Calculated properties

compound, system, functional, remark, result
gaseous AlMe(AsH3), name: (arsine)(methyl)aluminium, G0W0@ωB97X-D3(BJ)//ωB97X-D3(BJ), not checked against measurements, "binding energy of occupied level 2 (counted from the highest, with levels of like energy grouped) 10.3 eV; binding energy of occupied level 3 (counted from the highest, with levels of like energy grouped) 12.3 eV; binding energy of occupied level 4 (counted from the highest, with levels of like energy grouped) 13.3 eV; binding energy of occupied level 5 (counted from the highest, with levels of like energy grouped) 13.8 eV; binding energy of occupied level 6 (counted from the highest, with levels of like energy grouped) 21.2 eV; binding energy of occupied level 7 (counted from the highest, with levels of like energy grouped) 21.4 eV"
gaseous Zn(allyl)Me, name: (allyl)(methyl)zinc, G0W0@ωB97X-D3(BJ)//ωB97X-D3(BJ), not checked against measurements, "binding energy of occupied level 2 (counted from the highest, with levels of like energy grouped) 10.4 eV; binding energy of occupied level 3 (counted from the highest, with levels of like energy grouped) 12.0 eV; binding energy of occupied level 4 (counted from the highest, with levels of like energy grouped) 12.2 eV; binding energy of occupied level 5 (counted from the highest, with levels of like energy grouped) 13.0 eV; binding energy of occupied level 6 (counted from the highest, with levels of like energy grouped) 13.5 eV; binding energy of occupied level 7 (counted from the highest, with levels of like energy grouped) 13.6 eV"
gaseous Ga(NEt2)3, name: tris(diethylamido)gallium, G0W0@ωB97X-D3(BJ)//ωB97X-D3(BJ), not checked against measurements, "binding energy of occupied level 2 (counted from the highest, with levels of like energy grouped) 7.9 eV; binding energy of occupied level 3 (counted from the highest, with levels of like energy grouped) 8.4 eV; binding energy of occupied level 4 (counted from the highest, with levels of like energy grouped) 10.7 eV; binding energy of occupied level 5 (counted from the highest, with levels of like energy grouped) 11.9 eV; binding energy of occupied level 6 (counted from the highest, with levels of like energy grouped) 12.4 eV; binding energy of occupied level 7 (counted from the highest, with levels of like energy grouped) 12.7 eV"
gaseous Al(O)H, name: hydridooxoaluminium, G0W0@ωB97X-D3(BJ)//ωB97X-D3(BJ), not checked against measurements, "binding energy of occupied level 2 (counted from the highest, with levels of like energy grouped) 11.1 eV; binding energy of occupied level 3 (counted from the highest, with levels of like energy grouped) 15.0 eV; binding energy of occupied level 4 (counted from the highest, with levels of like energy grouped) 26.4 eV"
gaseous Mg(EtCp)F, name: (ethylcyclopentadienyl)fluoromagnesium, G0W0@ωB97X-D3(BJ)//ωB97X-D3(BJ), not checked against measurements, "binding energy of occupied level 2 (counted from the highest, with levels of like energy grouped) 9.1 eV; binding energy of occupied level 3 (counted from the highest, with levels of like energy grouped) 12.6 eV; binding energy of occupied level 4 (counted from the highest, with levels of like energy grouped) 12.8 eV; binding energy of occupied level 5 (counted from the highest, with levels of like energy grouped) 13.3 eV; binding energy of occupied level 6 (counted from the highest, with levels of like energy grouped) 13.4 eV; binding energy of occupied level 7 (counted from the highest, with levels of like energy grouped) 13.8 eV"
gaseous AlH2(CF3), name: dihydrido(trifluoromethyl)aluminium, G0W0@ωB97X-D3(BJ)//ωB97X-D3(BJ), not checked against measurements, "binding energy of occupied level 2 (counted from the highest, with levels of like energy grouped) 12.3 eV; binding energy of occupied level 3 (counted from the highest, with levels of like energy grouped) 14.9 eV; binding energy of occupied level 4 (counted from the highest, with levels of like energy grouped) 15.1 eV; binding energy of occupied level 5 (counted from the highest, with levels of like energy grouped) 15.5 eV; binding energy of occupied level 6 (counted from the highest, with levels of like energy grouped) 16.5 eV; binding energy of occupied level 7 (counted from the highest, with levels of like energy grouped) 19.2 eV"
gaseous SnCl4(PMe3), name: tetrachloro(trimethylphosphine)tin, G0W0@ωB97X-D3(BJ)//ωB97X-D3(BJ), not checked against measurements, "binding energy of occupied level 2 (counted from the highest, with levels of like energy grouped) 10.8 eV; binding energy of occupied level 3 (counted from the highest, with levels of like energy grouped) 11.3 eV; binding energy of occupied level 4 (counted from the highest, with levels of like energy grouped) 11.7 eV; binding energy of occupied level 5 (counted from the highest, with levels of like energy grouped) 13.1 eV; binding energy of occupied level 6 (counted from the highest, with levels of like energy grouped) 13.2 eV; binding energy of occupied level 7 (counted from the highest, with levels of like energy grouped) 13.5 eV"